Calculated properties

Within DFT-r2SCAN, TaVMo2B4 (space group Amm2, No. 38) is found to have a net magnetic moment of 0.00 μB per atom.
LaY3O6 (space group Ia-3, No. 206) was studied in r2SCAN+rVV10, where its net magnetic moment equals 0.00 μB per atom.
Within DFT-r2SCAN, Ba2OTe (space group P4/nmm, No. 129) is found to have a net magnetic moment of 0.00 μB per atom.
Within DFT-r2SCAN, La2Pd2In (space group P4/mbm, No. 127) is found to have a net magnetic moment of 0.00 μB per atom.
Within DFT-r2SCAN, Y16Si31P (space group Fmm2, No. 42) is found to have a net magnetic moment of 0.00 μB per atom.
Within DFT-HSE06, Co10Ge3O16 (space group R-3m, No. 166) is found to have a net magnetic moment of 0.00 μB per atom.
NiRh2O4 (space group I41md, No. 109) was studied in r2SCAN+U, where its net magnetic moment equals 0.00 μB per atom.
Within DFT-r2SCAN, YNi5Al7 (space group Imm2, No. 44) is found to have a net magnetic moment of 0.00 μB per atom.
Within DFT-r2SCAN, Pd4Ag5 (space group I4/mmm, No. 139) is found to have a net magnetic moment of 0.00 μB per atom.
Within DFT-r2SCAN, Zr2Fe (space group I4/mcm) is found to have a net magnetic moment of 0.52 μB per atom.
Re2FeGe (space group I-4m2, No. 119) was studied in DFT-r2SCAN, where its net magnetic moment equals 0.68 μB per atom.
Mg2MoO4 (space group P4122, No. 91) was studied in r2SCAN+U, where its net magnetic moment equals 0.00 μB per atom.
Mn5Ga (space group Cmmm, No. 65) was studied in DFT-r2SCAN, where its net magnetic moment equals 0.00 μB per atom.
Within r2SCAN+rVV10, LaZnGa (space group P63mc) is found to have a net magnetic moment of 0.00 μB per atom.
SrRu4Sb12 (space group Im-3) was studied in DFT-r2SCAN, where its net magnetic moment equals 0.00 μB per atom.
Within r2SCAN+rVV10, PdSe (space group P63/mmc, No. 194) is found to have a net magnetic moment of 0.00 μB per atom.
Within DFT-r2SCAN, LaMgSn2 (space group I-42m, No. 121) is found to have a net magnetic moment of 0.00 μB per atom.
Within HSEsol, wurtz-stannite Ag2CdSiS4 is found to have a net magnetic moment of 0.00 μB per atom.
Within r2SCAN+rVV10, RbLuZnSe3 (space group Cmcm, No. 63) is found to have a net magnetic moment of 0.00 μB per atom.
Sc2BiO (space group P4/nmm) was studied in r2SCAN+rVV10, where its net magnetic moment equals 0.24 μB per atom.
Sr15Ge16IrO48 (space group I-42m, No. 121) was studied in DFT-r2SCAN (remark: the magnetic order is undecided), where its net magnetic moment equals 0.04 μB per atom.
monoclinic GeAs was studied in r2SCAN+D4, where its net magnetic moment equals 0.00 μB per atom.
AgAu (space group R-3m, No. 166) was studied in r2SCAN+rVV10, where its net magnetic moment equals 0.00 μB per atom.
Within DFT-r2SCAN, MgZnSnO4 (space group Imma, No. 74) is found to have a net magnetic moment of 0.00 μB per atom.